- ordered ThSi0.25Ge0.75Se (C2/m): r2SCAN (remark: doubtful: the cell and its end members may not have kept one structure) excess enthalpy over a mechanical mixture of I4/mmm ThSiSe and I4/mmm ThGeSe 1.539 meV per atom